First-principles data

## LaFePdSb2 (space group P21/m)
DFT-r2SCAN results
average net Bader charge per La atom: 1.58 e
average net Bader charge per Fe atom: 0.03 e
average net Bader charge per Pd atom: -0.61 e
average net Bader charge per Sb atom: -0.50 e

## Ru3IrO8 (space group Immm, no. 71)
DFT-r2SCAN results
DOS at EF with SOC: 0.40 per eV per atom
atomisation energy per atom including spin-orbit effects: 5.10 eV per atom

## NaCaTaO4 (space group Cmcm, no. 63)
r2SCAN with spin–orbit coupling results
r2SCAN Eg w/ SOC: 4.64 eV

## Ba2CaCr2F14 (space group P2/c, no. 13)
DFT-HSE06 results
maximum absolute local magnetic moment on Cr (atomic-sphere integration): 1.58 μB